heteroepitaxial Si0.5Ge0.5 on Si(001) constrained to the substrate's in-plane lattice constant, Si atom (bonded to 2 Si at 2.35 to 2.59 Å and 2 Ge at 2.38 to 2.49 Å; 2.1 Å from the defect's centre; 3.5 Å into the Si0.5Ge0.5 from the interface) at a Ge vacancy (charge -2; 2.1 Å into the Si0.5Ge0.5 from the interface) in a stack | PBEsol ΔSCF on HSE06 geometries (remark: atoms' shifts narrowly missed their lab check; one small model of the interface; the frozen core made Si's shifts 12% too large in test molecules) | Si 2p BE shift vs. the same atom without the defect: -0.59 eV | Si 2p ΔBE, initial-state part (with defect minus without, same atom): -0.41 eV | final-state contribution to the Si 2p core-level shift relative to the same atom without the defect: -0.18 eV
hexagonal La2O3 in P-3m1, Hf on La's site next to Si on La's site, charge +2, atom: Si with 4 O at 1.63 to 1.68 Å, part of the defect | PBEsol ΔSCF on r²SCAN geometries (remark: such values missed their lab check; the frozen core may make Si's shifts 10 to 20% too large) | Si 2p XPS chemical shift vs. Si on the La site (q = +1): 0.04 eV
GaP, N_{P}–Si_{Ga} complex, charge -1, atom: Si with 1 N at 1.72 Å, 2 P at 2.41 Å and 1 Ga at 2.48 Å, part of the defect | HSE06 ΔSCF on r²SCAN geometries (remark: such values missed their lab check; one k-point can split like atoms by about 0.3 eV; the frozen core may make Si's shifts 10 to 20% too large) | Si 2p XPS chemical shift vs. Si on the Ga site (q = +1): -1.19 eV
compressively strained SiO2/Si(001) (1.5% biaxial), Si atom (bonded to 3 O at 1.62 to 1.64 Å and 1 Si at 2.39 Å; 1.5 Å from the defect's centre; 1.3 Å into the amorphous SiO2 from the interface) at an O vacancy (charge 0; 2.7 Å into the amorphous SiO2 from the interface) in a stack | PBEsol ΔSCF on HSE06 geometries (remark: atoms' shifts narrowly missed their lab check; one small model of the interface; the frozen core made Si's shifts 12% too large in test molecules; includes this model's interface dipole) | ΔBE(Si 2p) vs. the interior mean of defect-free Si: 2.84 eV | initial-state Si 2p CLS vs. the mean line of the defect-free Si interior: 1.40 eV | final-state relaxation part of the Si 2p chemical shift vs. the average line inside defect-free silicon: 1.44 eV
AlN, B_{Al}–Si_{Al} complex, charge -1, atom: Si with 4 N at 1.68 to 1.80 Å, part of the defect | r²SCAN ΔSCF (remark: such values missed their lab check; the frozen core may make Si's shifts 10 to 20% too large) | Si 2p XPS chemical shift vs. Si on the Al site (q = +1): -1.43 eV | initial-state Si 2p binding-energy shift with respect to the Si_Al defect with charge +1: -1.44 eV | final-state relaxation contribution to the Si 2p BE shift (reference: Si on the Al sublattice at charge +1): 0.01 eV
4H-CSi, Al_{Si}–Cl_{C} complex, 4H polytype, charge 0, on the Si site with 4 C at 1.89 to 1.90 Å and the C site with 4 Si at 1.88 to 1.90 Å, atom: Si with 3 C at 1.85 Å and 3 Si at 2.48 to 2.50 Å, 2.6 Å from the defect | PBEsol ΔSCF on r²SCAN geometries (remark: such values missed their lab check; the frozen core may make Si's shifts 10 to 20% too large) | Si 2p XPS chemical shift vs. the equivalent site in the defect-free crystal: -0.97 eV | Si 2p core-level binding energy shift relative to the average over Si sites in the perfect crystal: -0.99 eV
heteroepitaxial Si0.75Ge0.25 on Si(001) constrained to the substrate's in-plane lattice constant, Si atom (bonded to 3 Si at 2.34 to 2.43 Å; 2.1 Å from the defect's centre; 7.6 Å into the Si0.75Ge0.25 from the other interface) at a Si vacancy (charge -2; 7.6 Å into the Si0.75Ge0.25 from the interface) in a stack | HSE06 ΔSCF (remark: atoms' shifts narrowly missed their lab check; one small model of the interface; the frozen core made Si's shifts 12% too large in test molecules) | Si 2p BE shift vs. the same atom without the defect: -0.89 eV
HfO2/SiO2 on strained Si0.75Ge0.25(001) with the in-plane lattice constant of Si, Si atom (bonded to 1 O at 1.62 Å, 1 F at 1.64 Å and 2 Si at 2.34 to 2.38 Å; bonded to the added F; 0.4 Å into the Si0.75Ge0.25 from the Si0.75Ge0.25/SiO2 interface at the channel's upper face) at an O vacancy with added 2 F (charge 0; 0.2 Å into the Si0.75Ge0.25 from the Si0.75Ge0.25/SiO2 interface at the channel's upper face) in a stack | r²SCAN ΔSCF on HSE06 geometries (remark: atoms' shifts narrowly missed their lab check; one small model of the interface; the alloy is an ordered stand-in; the frozen core made Si's shifts 12% too large in test molecules) | Si 2p BE shift vs. the same atom without the defect: 0.44 eV
Si4O5N2/Si(001) interface, Si atom (bonded to 3 O at 1.62 to 1.68 Å and 1 N at 1.75 Å; 4.4 Å from the defect's centre; 2.8 Å into the amorphous Si4O5N2 from the other interface) at interstitial H (charge +1; 4.9 Å into the amorphous Si4O5N2 from the interface) in a stack | PBEsol ΔSCF on HSE06 geometries (remark: atoms' shifts narrowly missed their lab check; one small model of the interface; the frozen core made Si's shifts 12% too large in test molecules; includes this model's interface dipole) | ΔBE(Si 2p) vs. the interior mean of defect-free Si: 4.25 eV | initial-state Si 2p CLS vs. the mean line of the defect-free Si interior: 2.46 eV | final-state relaxation part of the Si 2p chemical shift vs. the average line inside defect-free silicon: 1.79 eV
(001) silicon with HfO2 over an interlayer of SiO2, Si atom (bonded to 2 O at 1.63 to 1.64 Å and 2 Si at 2.37 to 2.44 Å; 4.6 Å from the defect's centre; 0.2 Å into the Si from the Si/SiO2 interface at the channel's upper face) at interstitial H (charge +1; 0.9 Å into the Si from the Si/SiO2 interface at the channel's upper face) in a stack | r²SCAN ΔSCF on HSE06 geometries (remark: atoms' shifts narrowly missed their lab check; one small model of the interface; the frozen core made Si's shifts 12% too large in test molecules) | Si 2p BE shift vs. the same atom without the defect: 0.26 eV
4H-SiC with a nitrided SiO2 dielectric on its polar faces, Si atom (bonded to 2 O at 1.65 to 1.69 Å, 1 N at 1.76 Å and 1 C at 1.90 Å; 1.9 Å from the defect's centre; 2.1 Å into the amorphous SiO2 from the interface at the Si face (0001) of 4H-SiC) at an O vacancy (charge +1; spin moment 1 μB; 2.0 Å into the amorphous SiO2 from the interface at the Si face (0001) of 4H-SiC) in a stack | PBEsol ΔSCF on HSE06 geometries (remark: atoms' shifts narrowly missed their lab check; one small model of the interface; the mean of any spin-split line; atoms move off their sites; the carrier is trapped on other atoms nearby; the frozen core made Si's shifts 12% too large in test molecules) | Si 2p BE shift vs. the same atom without the defect: -0.43 eV
SiO2 film on the GaN(1-100) substrate, Si atom (bonded to 1 H at 1.44 Å and 3 O at 1.58 to 1.63 Å; bonded to the added H; 1.9 Å into the amorphous SiO2 from the interface) at an N vacancy with added 2 H (charge +1; 0.3 Å into the amorphous SiO2 from the interface) in a stack | PBEsol ΔSCF on HSE06 geometries (remark: atoms' shifts narrowly missed their lab check; one small model of the interface; atoms move off their sites; a lower structure may be missing; the frozen core made Si's shifts 12% too large in test molecules) | Si 2p XPS peak shift toward higher binding energy from the average position inside the amorphous SiO2 before the defect is introduced: -0.26 eV | Si 2p initial-state shift with respect to the average binding energy in the interior of the amorphous SiO2 without the defect: 0.21 eV | ΔBE(Si 2p), final-state component, w.r.t. avg. BE inside defect-free a-SiO2: -0.47 eV
SiO2 on Si0.5Ge0.5(001) strained to Si, Si atom (bonded to 1 O at 1.66 Å, 2 Si at 2.36 to 2.61 Å and 1 Ge at 2.40 Å; 1.4 Å from the defect's centre; 0.8 Å into the Si0.5Ge0.5 from the interface) at an O vacancy (charge 0; 0.4 Å into the Si0.5Ge0.5 from the interface) in a stack | r²SCAN ΔSCF on HSE06 geometries (remark: atoms' shifts narrowly missed their lab check; one small model of the interface; the alloy is an ordered stand-in; the frozen core made Si's shifts 12% too large in test molecules) | Si 2p BE shift vs. the same atom without the defect: -0.66 eV
a-SiO2 on a-InGaZnO4 (model 2), Si atom (bonded to 3 O at 1.60 to 1.63 Å and 1 N at 1.74 Å; bonded to the added N; 3.3 Å into the amorphous SiO2 from the interface) at an O vacancy with added N (charge +1; 1.6 Å into the amorphous SiO2 from the interface) in a stack | r²SCAN ΔSCF on HSE06 geometries (remark: atoms' shifts narrowly missed their lab check; one small model of the interface; the frozen core made Si's shifts 12% too large in test molecules) | Si 2p BE shift vs. the same atom without the defect: 1.04 eV
a-Al2O3-coated a-SiO2, Si atom (bonded to 1 H at 1.46 Å and 3 O at 1.59 to 1.69 Å; bonded to the added H; 0.1 Å into the amorphous Al2O3 from the interface) at an O vacancy with added 2 H (charge +2; 0.4 Å into the amorphous Al2O3 from the interface) in a stack | HSE06 ΔSCF (remark: atoms' shifts narrowly missed their lab check; one small model of the interface; includes a wider rearrangement of the stack; the frozen core made Si's shifts 12% too large in test molecules) | Si 2p BE shift vs. the same atom without the defect: 1.19 eV
rutile GeO2, Si_{Ge}–Si_{Ge} complex, charge 0, atom: Si with 6 O at 1.79 to 1.88 Å, part of the defect | PBEsol ΔSCF on r²SCAN geometries (remark: such values missed their lab check; the frozen core may make Si's shifts 10 to 20% too large) | Si 2p XPS chemical shift vs. Si on the Ge site (q = 0): 0.03 eV